Task: estimate the PET-OMat-S (machine-learned potential) result for Ga2AlAsSb2 (Imm2) (on the lattice of Ga2AlPSb2) (remark: without LO-TO splitting).
Answer: highest Γ-point phonon frequency 331 cm-1